First-principles data

| crystal | symmetry | system | functional | quadrupole coupling eQVzz/h of ¹⁴N [MHz] | net spin on the atom (in its Voronoi cell) [electrons] |
|---|---|---|---|---|---|
| wurtzite AlN | P63mc | Zn on Al's site, charge 0, spin 1/2, about C3v symmetry, nucleus: N with 3 Al at 1.85 to 1.89 Å and 1 Zn at 1.97 Å, 3.3 Å from the atom with the most spin, mean of 3 alike | r²SCAN on HSE06 geometries | 0.95 | 0.058 |